Computed values

Calculations on the (001) facet of GeO<sub>2</sub> (I4<sub>1</sub>/amd) (slab thickness = 13.7 Å) with r²SCAN yield an electron affinity of 6.51 eV. Calculations on LaScNb<sub>2</sub>O<sub>8</sub> (Cm) with r²SCAN yield a hole mass (harmonic mean over directions) of 3.464 m_e.